Computed values

| compound | space group | functional | N(E<sub>F</sub>) [per eV per atom] |
|---|---|---|---|
| Ga<sub>10</sub>PdCa<sub>2</sub> | #139 | DFT-r2SCAN | 0.27 |
| BaHg4 | I4/mmm | DFT-r2SCAN | 0.41 |